a free-standing (101) film of 6 cation layers cut from tetragonal (P42/nmc) Hf0.5Zr0.5O2, indexed on a 3.6 × 3.6 × 5.2 Å cell, Hf and Zr in alternate planes, bare, doped with 2 N for O and 1 O vacancy per 45 Å² cell, dopants in the second cation layer
functional: r2SCAN+rVV10
remark: not checked against measurements; the doped film is only metastable
mean number of cations bound to N: 4
average N bond length: 2.180 Å
mean Bader charge qB of nitrogen: -1.71 e
shortest N–N distance: 3.41 Å
nearest oxygen vacancy–nitrogen distance: 2.33 Å
mean change in the vectors of bonds distant from the dopant sites: 0.01 Å